Calculated properties

a Sc4ZrAu5(130) slab (space group #83) was studied in r2SCAN, where its γ_surf equals 1.30 J/m2. NaCd9In4 (space group #140) was studied in r2SCAN, where its enthalpy of formation equals 0.00 eV per atom. KNaFeGeO4 (space group I-4) was studied in r2SCAN+U, where its incompressibility equals 70 GPa. Within Boltzmann equation in PET-MAD, on a structure that the potential relaxed and DFT didn't, Cs4SnTe4 (space group #218) (temperature: 300) is found to have an average phonon thermal conductivity at room temperature from Boltzmann transport with an ML potential of 0.34 W/m·K, a BTE-calculated κ_latt in the direction of easiest heat flow at room temperature (ML interatomic potential) of 0.34 W/m·K, a min. principal κ_L (300 K, BTE, MLIP) of 0.34 W/m·K, a κ_ph anisotropy ratio (max/min, 300 K, MLFF + BTE) of 1.00, a directionally averaged lattice thermal conductivity κ_L of the isotopically pure crystal at room temperature from the phonon BTE with an ML potential of 0.35 W/m·K and a mean ratio of phonon linewidth to phonon frequency at room temperature from the Boltzmann equation with MLIP force constants of 4.00 %. Within AMSET without the carriers' screening of phonons (r2SCAN's bands fitted to HSE06's, with spin-orbit coupling), LaAsSe (space group Pnma) (temperature: 600, bands: hse06, carriers: holes, doping: 19) is found to have a p-type Seebeck coefficient S (10¹⁹ cm⁻³, 600 K, AMSET) of 572 μV K⁻¹, a (S²σ)_max for hole doping (AMSET, T = 600 K) of 7.7 μW/(cm K²), a maximum p-type power factor along the best axis at 600 K from AMSET of 12.9 μW/(cm K²), a ratio of the maximum p-type power factor along the best axis to the worst-axis power factor at the same carrier concentration (AMSET, 600 K) of 2.9 and a maximum p-type thermoelectric figure of merit at 600 K (assumed κ_L) of 0.38. Within AMSET without the carriers' screening of phonons (r2SCAN's bands fitted to HSE06's, with spin-orbit coupling), CsAu3S2 (space group #164) (temperature: 900, bands: hse06, carriers: holes, doping: 19) is found to have a p-type Seebeck coefficient S (10¹⁹ cm⁻³, 900 K, AMSET) of 459 μV K⁻¹, a (S²σ)_max for hole doping (AMSET, T = 900 K) of 4.2 μW/(cm K²), a maximum p-type power factor along the best axis at 900 K from AMSET of 5.7 μW/(cm K²), a ratio of the maximum p-type power factor along the best axis to the worst-axis power factor at the same carrier concentration (AMSET, 900 K) of 5.4 and a maximum p-type thermoelectric figure of merit at 900 K (assumed κ_L) of 0.31. PdPtS2 (space group #84) (temperature: 300) was studied in r2SCAN, where its κ_L along the highest-κ direction at room temperature (r2SCAN, BTE) equals 23.12 W/m·K, its Tr(κ_L)/3 of the isotopically pure material at room temperature (BTE, r2SCAN functional) equals 24.78 W/m·K, its 4ph scattering rate Γ_4ph normalised by the total rate for heat-carrying modes at room temperature (BTE with r2SCAN force constants) equals 13.0 %, its phonon MFP at 50% of cumulative κ_L at room temperature from the Boltzmann transport equation with r2SCAN equals 163.3 nm, its phononic thermal conductivity κ_ph parallel to the crystallographic a axis at room temperature from the BTE at the r2SCAN level equals 22.46 W/m·K and its component of the lattice thermal conductivity tensor along b at room temperature (DFT-r2SCAN, BTE) equals 22.46 W/m·K. Within r2SCAN, Ti5Ge2N8 (space group #166) is found to have a theoretical density of 5.24 g/cm^3, an energy relative to competing phases of 95 meV atom⁻¹, a cohesive energy of the solid of 5.91 eV per atom and a N(E_F) of 0.28 per eV per atom. Sn4O7 (space group #84) was studied in r2SCAN, where its magnetic moment per atom equals 0.00 μB/atom. Within r2SCAN, a Ca4Ta3NbN8(141) slab (space group #10) is found to have a γ_surf of 1.02 J/m2. Within r2SCAN, Y3RuO (space group #62) is found to have an enthalpy of formation of -1.49 eV per atom. Within Boltzmann equation in r2SCAN+rVV10, Cs2W3Mo3Te3Se3 (space group #174) (temperature: 300) is found to have an isotropically averaged lattice contribution to the thermal conductivity at room temperature (vdW-corrected r2SCAN) of 1.78 W/m·K, a κ_lat along the lowest-conductivity axis (T = 300 K, BTE, r²SCAN) of 0.41 W/m·K, a highest-to-lowest directional ratio of lattice thermal conductivity κ_l at room temperature obtained by solving the BTE with r2SCAN force constants of 10.94, a ⟨Γ/ω⟩ (phonon BTE, r2SCAN, 300 K) of 1.34 % and a relative coherence contribution to the lattice thermal conductivity at room temperature (BTE, r2SCAN) of 4.16 %.